a-InGaZnO4 cooled at a rate of 270 × 10¹² K/s, In atom (with a share of the trapped electrons; neighbours O at 2.10, 2.16 and 2.25 Å; nearest metal In at 2.81 Å; 2.71 Å from the defect) at interstitial H (charge -1; as a hydroxyl; nearest metals Zn at 2.4 Å, Zn at 2.5 Å, In at 2.7 Å, In at 2.8 Å and Ga at 3.2 Å) / r2SCAN meta-GGA (remark: a learned potential made the glass; metals trap two of the electrons, and in HSE06 such forms are almost never as stable as charge +1) / change in atomic-sphere s occupancy Δns (same atom, with the defect minus without) 0.21
amorphous In-Ga-Zn-O (In:Ga:Zn = 3:1:2), In atom (with a share of the trapped electrons; neighbours O at 2.18, 2.21, 2.27, 2.29 and 2.33 Å; nearest metal In at 2.88 Å; 3.69 Å from the defect) at interstitial H (charge -1; as a hydroxyl; nearest metals Zn at 2.3 Å, Zn at 2.5 Å, In at 2.8 Å, In at 2.8 Å and Zn at 2.9 Å) / r2SCAN meta-GGA (remark: a learned potential made the glass; it may ionize in a larger cell; metals trap two of the electrons, and in HSE06 such forms are almost never as stable as charge +1) / change in atomic-sphere s occupancy Δns (same atom, with the defect minus without) 0.10
amorphous In-Ga-Zn-O (In:Ga:Zn = 1:4:1), In atom (with a share of the trapped electrons; neighbours O at 2.10, 2.14, 2.21 and 2.57 Å; nearest metal Ga at 2.67 Å; 1.56 Å from the defect) at an O vacancy holding one H (charge -1; as H on metal; the missing O was bonded to 1 In and 2 Ga; nearest metals Ga at 1.5 Å, In at 1.6 Å, Ga at 2.3 Å, Ga at 3.3 Å and Zn at 3.6 Å) / r2SCAN meta-GGA (remark: a learned potential made the glass; metals trap two of the electrons, and in HSE06 such forms are almost never as stable as charge +1) / change in atomic-sphere s occupancy Δns (same atom, with the defect minus without) 0.13
amorphous indium-zinc oxide (2:1 In:Zn), In atom (with a share of the trapped electrons; neighbours O at 2.04, 2.18 and 2.31 Å; nearest metal In at 2.71 Å; 3.06 Å from the defect) at interstitial H (charge -1; as a hydroxyl; nearest metals Zn at 2.2 Å, In at 2.6 Å, Zn at 2.9 Å, In at 3.1 Å and In at 3.1 Å) / r2SCAN meta-GGA (remark: a learned potential made the glass; the structure isn't a minimum in HSE06; it may ionize in a larger cell; metals trap two of the electrons, and in HSE06 such forms are almost never as stable as charge +1; includes a lasting rearrangement of the glass) / change in atomic-sphere s occupancy Δns (same atom, with the defect minus without) 0.21
amorphous gallium-zinc oxide (5:1 Ga:Zn), Ga atom (with a share of the trapped electrons; neighbours O at 1.91, 1.93 and 1.93 Å; nearest metal Zn at 2.54 Å; 1.61 Å from the defect) at an O vacancy (charge 0; the missing O was bonded to 2 Ga and 2 Zn; nearest metals Zn at 1.6 Å, Ga at 1.6 Å, Zn at 2.2 Å, Ga at 2.3 Å and Ga at 3.2 Å) / r2SCAN meta-GGA (remark: a learned potential made the glass) / change in atomic-sphere s occupancy Δns (same atom, with the defect minus without) 0.16
amorphous indium-gallium oxide (3:1 In:Ga), In atom (with a share of the trapped electrons; neighbours O at 2.12, 2.12, 2.20 and 2.30 Å; nearest metal In at 2.84 Å; 4.92 Å from the defect) at interstitial H (charge -1; as a hydroxyl; nearest metals In at 2.6 Å, In at 2.7 Å, In at 2.8 Å, In at 2.9 Å and In at 3.1 Å) / r2SCAN meta-GGA (remark: a learned potential made the glass; it may ionize in a larger cell; metals trap two of the electrons, and in HSE06 such forms are almost never as stable as charge +1) / change in atomic-sphere s occupancy Δns (same atom, with the defect minus without) 0.10
amorphous gallium-zinc oxide (1:1 Ga:Zn), Ga atom (with a share of the trapped electrons; neighbours O at 1.82, 1.87 and 1.99 Å; nearest metal Zn at 2.62 Å; 1.5 Å from the defect) at an O vacancy holding one H (charge -1; as H on metal; the missing O was bonded to 1 Ga and 3 Zn; nearest metals Ga at 1.5 Å, Zn at 1.7 Å, Zn at 1.8 Å, Zn at 2.0 Å and Ga at 3.3 Å) / r2SCAN meta-GGA (remark: a learned potential made the glass; metals trap two of the electrons, and in HSE06 such forms are almost never as stable as charge +1) / change in atomic-sphere s occupancy Δns (same atom, with the defect minus without) 0.09
amorphous In-Ga-Zn-O (In:Ga:Zn = 1:3:2), Ga atom (with a share of the trapped electrons; neighbours O at 1.83, 1.88 and 1.95 Å; nearest metal Ga at 2.87 Å; 1.61 Å from the defect) at an O vacancy (charge 0; the missing O was bonded to 2 Ga and 1 Zn; nearest metals Ga at 1.6 Å, Ga at 1.7 Å, Zn at 1.8 Å, Ga at 3.7 Å and Zn at 3.9 Å) / r2SCAN meta-GGA (remark: a learned potential made the glass) / change in atomic-sphere s occupancy Δns (same atom, with the defect minus without) 0.06
amorphous In-Ga-Zn-O (In:Ga:Zn = 1:1:4), Zn atom (with a share of the trapped electrons; neighbours O at 1.95, 2.00 and 2.06 Å; nearest metal In at 2.68 Å; 2.48 Å from the defect) at interstitial H (charge -1; as a hydroxyl; nearest metals Ga at 2.4 Å, Zn at 2.5 Å, Zn at 2.6 Å, Ga at 2.8 Å and Ga at 3.0 Å) / r2SCAN meta-GGA (remark: a learned potential made the glass; it may ionize in a larger cell; metals trap two of the electrons, and in HSE06 such forms are almost never as stable as charge +1) / change in atomic-sphere s occupancy Δns (same atom, with the defect minus without) 0.06
amorphous In-Ga-Zn-O (In:Ga:Zn = 2:1:1), In atom (with a share of the trapped electrons; neighbours O at 2.15, 2.18, 2.19, 2.22 and 2.33 Å; nearest metal Ga at 3.06 Å; 2.11 Å from the defect) at an O vacancy (charge 0; the missing O was bonded to 2 In and 2 Zn; nearest metals Zn at 1.6 Å, Zn at 1.9 Å, In at 2.1 Å, In at 2.5 Å and Ga at 3.4 Å) / r2SCAN meta-GGA (remark: a learned potential made the glass) / change in atomic-sphere s occupancy Δns (same atom, with the defect minus without) 0.05
amorphous In2O3, In atom (with a share of the trapped electrons; neighbours O at 2.09, 2.20 and 2.27 Å; nearest metal In at 3.09 Å; 1.62 Å from the defect) at an O vacancy (charge 0; the missing O was bonded to 4 In; nearest metals In at 1.6 Å, In at 2.1 Å, In at 2.1 Å and In at 2.7 Å) / r2SCAN meta-GGA (remark: a learned potential made the glass; it may ionize in a larger cell) / change in atomic-sphere s occupancy Δns (same atom, with the defect minus without) 0.14
amorphous In-Ga-Zn-O (In:Ga:Zn = 5:1:6), In atom (with a share of the trapped electrons; neighbours O at 2.04, 2.10 and 2.25 Å; nearest metal Zn at 2.83 Å; 1.65 Å from the defect) at an O vacancy (charge 0; the missing O was bonded to 2 In and 2 Zn; nearest metals In at 1.6 Å, Zn at 1.8 Å, Zn at 2.1 Å, In at 2.3 Å and Ga at 3.7 Å) / r2SCAN meta-GGA (remark: a learned potential made the glass) / change in atomic-sphere s occupancy Δns (same atom, with the defect minus without) 0.11
amorphous In-Ga-Zn-O (In:Ga:Zn = 3:1:1), In atom (with a share of the trapped electrons; neighbours O at 2.08, 2.11 and 2.14 Å; nearest metal In at 2.76 Å; 1.56 Å from the defect) at an O vacancy holding one H (charge -1; as H on metal; the missing O was bonded to 2 In and 1 Zn; nearest metals In at 1.6 Å, In at 2.1 Å, In at 2.2 Å, Zn at 2.6 Å and Zn at 3.1 Å) / r2SCAN meta-GGA (remark: a learned potential made the glass; it may ionize in a larger cell; metals trap two of the electrons, and in HSE06 such forms are almost never as stable as charge +1) / change in atomic-sphere s occupancy Δns (same atom, with the defect minus without) 0.16
amorphous In-Ga oxide (In:Ga = 1:2), In atom (with a share of the trapped electrons; neighbours O at 2.10, 2.14, 2.39 and 2.49 Å; nearest metal Ga at 2.75 Å; 1.9 Å from the defect) at an O vacancy (charge 0; the missing O was bonded to 2 In and 1 Ga; nearest metals Ga at 1.6 Å, In at 1.9 Å, In at 2.4 Å, Ga at 3.0 Å and Ga at 3.4 Å) / r2SCAN meta-GGA (remark: a learned potential made the glass) / change in atomic-sphere s occupancy Δns (same atom, with the defect minus without) 0.10
amorphous gallium-zinc oxide (1:2 Ga:Zn), Zn atom (with a share of the trapped electrons; neighbours O at 2.08, 2.10, 2.14 and 2.20 Å; nearest metal Zn at 2.52 Å; 4.44 Å from the defect) at interstitial H (charge -1; as a hydroxyl; nearest metals Ga at 2.4 Å, Zn at 2.5 Å, Zn at 2.5 Å, Zn at 2.6 Å and Zn at 3.0 Å) / r2SCAN meta-GGA (remark: a learned potential made the glass; it may ionize in a larger cell; metals trap two of the electrons, and in HSE06 such forms are almost never as stable as charge +1) / change in atomic-sphere s occupancy Δns (same atom, with the defect minus without) 0.05
amorphous indium-gallium oxide (2:1 In:Ga), In atom (with a share of the trapped electrons; neighbours O at 2.19, 2.25, 2.27, 2.31 and 2.34 Å; nearest metal In at 2.97 Å; 4.12 Å from the defect) at interstitial H (charge -1; as a hydroxyl; nearest metals In at 2.4 Å, In at 2.6 Å, In at 2.7 Å, In at 2.8 Å and Ga at 3.1 Å) / r2SCAN meta-GGA (remark: a learned potential made the glass; metals trap two of the electrons, and in HSE06 such forms are almost never as stable as charge +1) / change in atomic-sphere s occupancy Δns (same atom, with the defect minus without) 0.10
amorphous In-Ga-Zn-O (In:Ga:Zn = 4:1:1), In atom (with a share of the trapped electrons; neighbours O at 2.15, 2.20, 2.26, 2.37 and 2.51 Å; nearest metal Ga at 2.81 Å; 1.71 Å from the defect) at an O vacancy holding one H (charge -1; as H on metal; the missing O was bonded to 3 In and 1 Zn; nearest metals Ga at 1.7 Å, In at 1.7 Å, In at 2.5 Å, In at 2.9 Å and Zn at 3.2 Å) / r2SCAN meta-GGA (remark: a learned potential made the glass; metals trap two of the electrons, and in HSE06 such forms are almost never as stable as charge +1) / change in atomic-sphere s occupancy Δns (same atom, with the defect minus without) 0.09
amorphous In-Ga-Zn-O (In:Ga:Zn = 1:1:2), Ga atom (with a share of the trapped electrons; neighbours O at 1.87, 1.87, 2.16 and 2.34 Å; nearest metal Ga at 2.68 Å; 1.59 Å from the defect) at an O vacancy (charge 0; the missing O was bonded to 2 Ga and 1 Zn; nearest metals Ga at 1.6 Å, Ga at 1.6 Å, Zn at 2.4 Å, Zn at 3.2 Å and Zn at 3.6 Å) / r2SCAN meta-GGA (remark: a learned potential made the glass) / change in atomic-sphere s occupancy Δns (same atom, with the defect minus without) 0.09
amorphous indium-zinc oxide (1:1 In:Zn), Zn atom (with a share of the trapped electrons; neighbours O at 1.93, 1.95 and 2.02 Å; nearest metal In at 2.64 Å; 2.88 Å from the defect) at interstitial H (charge -1; as a hydroxyl; nearest metals Zn at 2.4 Å, Zn at 2.6 Å, Zn at 2.7 Å, Zn at 2.7 Å and Zn at 2.9 Å) / r2SCAN meta-GGA (remark: a learned potential made the glass; it may ionize in a larger cell; metals trap two of the electrons, and in HSE06 such forms are almost never as stable as charge +1; includes a lasting rearrangement of the glass) / change in atomic-sphere s occupancy Δns (same atom, with the defect minus without) 0.05
amorphous In-Ga-Zn oxide (In:Ga:Zn = 5:1:3), In atom (with a share of the trapped electrons; neighbours O at 2.12, 2.13, 2.14 and 2.19 Å; nearest metal In at 3.02 Å; 1.69 Å from the defect) at an O vacancy (charge 0; the missing O was bonded to 4 In; nearest metals In at 1.7 Å, In at 1.9 Å, In at 2.1 Å, In at 2.6 Å and Zn at 3.2 Å) / r2SCAN meta-GGA (remark: a learned potential made the glass; it may ionize in a larger cell) / change in atomic-sphere s occupancy Δns (same atom, with the defect minus without) 0.06
amorphous indium-zinc oxide (1:3 In:Zn), In atom (with a share of the trapped electrons; neighbours O at 2.05, 2.12, 2.14 and 2.41 Å; nearest metal Zn at 2.90 Å; 1.98 Å from the defect) at an O vacancy (charge 0; the missing O was bonded to 1 In and 3 Zn; nearest metals Zn at 1.7 Å, Zn at 1.8 Å, In at 2.0 Å, Zn at 2.4 Å and In at 3.3 Å) / r2SCAN meta-GGA (remark: a learned potential made the glass) / change in atomic-sphere s occupancy Δns (same atom, with the defect minus without) 0.05
amorphous In-Ga-Zn-O (In:Ga:Zn = 2:1:2), In atom (with a share of the trapped electrons; neighbours O at 2.16, 2.17, 2.21 and 2.25 Å; nearest metal Zn at 2.62 Å; 2.85 Å from the defect) at interstitial H (charge -1; as a hydroxyl; nearest metals Zn at 2.4 Å, Zn at 2.4 Å, Zn at 2.6 Å, In at 2.9 Å and In at 3.0 Å) / r2SCAN meta-GGA (remark: a learned potential made the glass; it may ionize in a larger cell; metals trap two of the electrons, and in HSE06 such forms are almost never as stable as charge +1; includes a lasting rearrangement of the glass) / change in atomic-sphere s occupancy Δns (same atom, with the defect minus without) 0.09
amorphous indium-gallium oxide (1:5 In:Ga), Ga atom (with a share of the trapped electrons; neighbours O at 1.87, 1.95 and 2.02 Å; nearest metal Ga at 2.56 Å; 1.48 Å from the defect) at an O vacancy (charge 0; the missing O was bonded to 3 Ga; nearest metals Ga at 1.5 Å, Ga at 1.6 Å, Ga at 2.3 Å, In at 3.1 Å and Ga at 3.4 Å) / r2SCAN meta-GGA (remark: a learned potential made the glass) / change in atomic-sphere s occupancy Δns (same atom, with the defect minus without) 0.13
amorphous In-Ga-Zn-O (In:Ga:Zn = 1:2:1), Ga atom (with a share of the trapped electrons; neighbours O at 1.85, 1.88 and 1.95 Å; nearest metal In at 2.53 Å; 1.6 Å from the defect) at an O vacancy holding one H (charge -1; as H on metal; the missing O was bonded to 1 In, 2 Ga and 1 Zn; nearest metals Ga at 1.6 Å, In at 1.8 Å, Ga at 2.1 Å, Zn at 2.6 Å and Zn at 3.6 Å) / r2SCAN meta-GGA (remark: a learned potential made the glass; metals trap two of the electrons, and in HSE06 such forms are almost never as stable as charge +1) / change in atomic-sphere s occupancy Δns (same atom, with the defect minus without) 0.10